Calculated properties

r²SCAN+rVV10 run on Ti₂La₂SiO₉ (space group C2/m), neutral V(Ti) (site 1 of 2), 28-atom supercell finished: net spin magnetic moment per cell = 4.001 Bohr magnetons, maximum spin magnetic moment on a single atom = 0.618 Bohr magnetons